{"formula": "o-RuScSi", "xc": "TASK", "remark": "not checked against measurements", "specific Sharvin conductance, (001) plane [×10¹⁵ S/m²]": 0.539, "specific Sharvin conductance, (100) plane [×10¹⁵ S/m²]": 0.384, "specific Sharvin conductance, (010) plane [×10¹⁵ S/m²]": 0.665, "specific Sharvin conductance, (110) plane [×10¹⁵ S/m²]": 0.599, "specific Sharvin conductance, (101) plane [×10¹⁵ S/m²]": 0.478, "specific Sharvin conductance, (011) plane [×10¹⁵ S/m²]": 0.655}
{"formula": "Ca3Ag2Al7", "sg": "R-3m", "case": "r2SCAN structure", "xc": "DFT-PBEsol", "specific Sharvin conductance, (0001) plane [×10¹⁵ S/m²]": 0.329, "specific Sharvin conductance, (10-10) plane [×10¹⁵ S/m²]": 0.525, "specific Sharvin conductance, (11-20) plane [×10¹⁵ S/m²]": 0.540, "specific Sharvin conductance, (10-11) plane [×10¹⁵ S/m²]": 0.520}
{"formula": "CrB-type AlHf", "xc": "DFT-PBEsol", "remark": "not checked against measurements", "specific Sharvin conductance, (111) plane [×10¹⁵ S/m²]": 0.734, "orientation-averaged ballistic conductance per unit area [×10¹⁵ S/m²]": 0.598}
{"formula": "Sn4Sr", "sg": "Cmcm", "case": "r2SCAN-relaxed structure, a < c < b", "xc": "LAK", "specific Sharvin conductance, (111) plane [×10¹⁵ S/m²]": 0.545}
{"formula": "Ru", "xc": "RPBE", "remark": "not checked against measurements", "specific Sharvin conductance, (0001) plane [×10¹⁵ S/m²]": 1.64, "specific Sharvin conductance, (10-10) plane [×10¹⁵ S/m²]": 1.38, "specific Sharvin conductance, (11-20) plane [×10¹⁵ S/m²]": 1.44, "specific Sharvin conductance, (10-11) plane [×10¹⁵ S/m²]": 1.59, "orientation-averaged ballistic conductance per unit area [×10¹⁵ S/m²]": 1.59}
{"formula": "Pt2Te3", "sg": "R-3m", "case": "r2SCAN-optimized geometry", "xc": "DFT-r2SCAN", "remark": "without dispersion, so weakly bound layers or chains may lie too far apart", "specific Sharvin conductance, (0001) plane [×10¹⁵ S/m²]": 0.145, "specific Sharvin conductance, (10-10) plane [×10¹⁵ S/m²]": 0.292, "specific Sharvin conductance, (11-20) plane [×10¹⁵ S/m²]": 0.288, "specific Sharvin conductance, (10-11) plane [×10¹⁵ S/m²]": 0.293}
{"formula": "Ga2Rh5As", "sg": "Pbam", "case": "crystal structure from r2SCAN, cell edges c, a, b in order of increasing length", "xc": "DFT-HSE06", "specific Sharvin conductance, (001) plane [×10¹⁵ S/m²]": 0.463, "specific Sharvin conductance, (100) plane [×10¹⁵ S/m²]": 0.396, "specific Sharvin conductance, (010) plane [×10¹⁵ S/m²]": 0.353, "specific Sharvin conductance, (110) plane [×10¹⁵ S/m²]": 0.380, "specific Sharvin conductance, (101) plane [×10¹⁵ S/m²]": 0.434, "specific Sharvin conductance, (011) plane [×10¹⁵ S/m²]": 0.449}
{"formula": "Ni4YSi", "sg": "Cmmm", "case": "with b the longer of the a and b axes", "xc": "LAK", "remark": "not checked against measurements", "specific Sharvin conductance, (111) plane [×10¹⁵ S/m²]": 0.652, "orientation-averaged ballistic conductance per unit area [×10¹⁵ S/m²]": 0.664}